Calculated properties

At the DFT-LDA level, a CsCl-type NiAl(110) slab (12.0 Å thick) (remark: doubtful: the k-mesh, or the interpolation on it, may be too coarse) shows a density of states N(E) averaged over approximately E<sub>F</sub> ± 0.2 eV of 0.434 states/eV per atom. According to rev-vdW-DF2, the (001) surface of TaNb2CN2 [Immm] (14.2 Å film) (remark: doubtful) has a density of states N(E) averaged over approximately E<sub>F</sub> ± 0.2 eV of 0.439 states/eV per atom.